Formula & Space group & Method & V/N [Å^3/atom] \\
\hline
ordered AlTe0.25Se0.5S0.25 & P3m1, no. 156 & PBE+D3(BJ) & 25 \\
RuSi2 & Fm-3m, no. 225 & GGA-PBEsol & 15 \\